{"formula": "the gas-phase dissociation AlCl2(OH2) → AlCl(OH2) + Cl", "xc": "r2SCAN-D4//ωB97X-D3(BJ)", "remark": "not checked against measurements", "BDE(0 K) [eV]": 3.85}
{"formula": "AlN with dual cation substitution by Ca (25%) and Hf (25%) in the layered-hexagonal (h-BN-type) phase, layers held planar", "case": "fully relaxed, single Al24Ca12Hf12N48 SQS", "xc": "HSE06 on r2SCAN+rVV10 geometries", "remark": "not checked against measurements", "valence-band maximum relative to that of the wurtzite phase, aligned at the anions [eV]": 0.30, "LUMO level relative to the wurtzite phase's LUMO, aligned at the anions [eV]": -0.37}
{"formula": "Nb single atom on pristine GaS monolayer, free-standing", "xc": "rev-vdW-DF2 on r2SCAN+rVV10 geometries", "remark": "the same calculation in r2SCAN+rVV10 missed its lab check; the top is a crossing of two electronic states; the highest hop lies on one face, not in the crossing", "energy of the transition state for crossing the sheet, with the free atom as zero [eV]": -1.70}
{"formula": "Mo/Si-terminated tetragonal MoSi2(110) with one Mo atom at 4.6 Å depth replaced by F", "case": "F moves off-site on relaxation", "xc": "BEEF-vdW on rescaled rev-vdW-DF2 geometries", "remark": "the same calculation in rev-vdW-DF2 missed its lab check on pure metals", "incorporation energy of F in place of Mo (F supplied by gaseous HF minus ½ H2, displaced atom going to crystalline Mo) [eV]": 4.72}
{"formula": "Ti_In-H complex near the a-HfO2/a-In3GaZn2O8 interface", "case": "3.1 Å into the a-In3GaZn2O8 from interface 1", "xc": "HISS", "remark": "one site in one model; not checked against measurements", "passivation reaction energy referenced to H2 molecules, with the Fermi level at mid-gap of amorphous In3GaZn2O8 (negative = exothermic) [eV]": -1.53}
{"formula": "the aqueous equilibrium [Pd(H2O)4]²⁺ + C2H8N2 ⇌ [Pd(C2H8N2)(H2O)2]²⁺ + 2 H2O", "case": "ligand, in any protonation state: ethylenediamine", "xc": "ωB97M-V/C-PCM//B3LYP-D4 with no outer waters", "remark": "the same calculation in ωB97M-V/SMD missed its lab check", "decadic logarithm of the complexation constant at 25 °C": 36.9}
{"formula": "Ce-substituted Pca2₁ Hf0.5Zr0.5O2, 18.8% of cation sites", "case": "0 GPa, Hf13Zr13Ce6O64 quasirandom supercell, single configuration, single domain, 1-axis on the long axis, 3-axis on the polarization vector as defined from cubic fluorite", "xc": "r2SCAN+rVV10", "remark": "not checked against measurements", "piezoelectric strain coefficient d33 [pm/V]": -2.8, "piezoelectric strain coefficient d31 [pm/V]": -1.2, "piezoelectric strain coefficient d32 [pm/V]": -2.4, "piezoelectric strain coefficient d15 [pm/V]": -1.4, "piezoelectric strain coefficient d24 [pm/V]": 8.7, "effective d33,f of a film clamped by its substrate, along c [pm/V]": -4.09}
{"formula": "aqueous-phase process H3PO4 + SiF(OH)3 → HF + Si(OH)3(OP(O)(OH)2)", "case": "1 mol dm⁻³ in pure water, undissociated forms, no explicit solvent", "xc": "LC-ωPBE-D3(BJ)/SMD//B3LYP-D4", "remark": "checked against only a few measurements; the continuum hydrates HF too weakly", "ΔG_rxn at 25 °C [kJ/mol]": 38.6}